Simulation summary

Task: estimate the hybrid DFT (HSE06) result for V_Ga near the interface of pseudomorphic Al$_{0.5}$Ga$_{0.5}$N on GaN(0001) (GaN side of interface 1, the Ga-face (0001) of GaN facing Al$_{0.5}$Ga$_{0.5}$N, 1.0 Å in, 4 N neighbours) (remark: one site in one model; this method missed its lab check).
Answer: (-1/-2) charge transition level above the VBM of Al$_{0.5}$Ga$_{0.5}$N 2.18 eV, trap level (-1/-2) below E$_C$ of Al$_{0.5}$Ga$_{0.5}$N 1.97 eV, (-2/-3) charge transition level above the VBM of GaN 2.21 eV, trap level (-2/-3) below E$_C$ of GaN 1.00 eV, (-2/-3) charge transition level above the VBM of Al$_{0.5}$Ga$_{0.5}$N 2.59 eV and trap level (-2/-3) below E$_C$ of Al$_{0.5}$Ga$_{0.5}$N 1.56 eV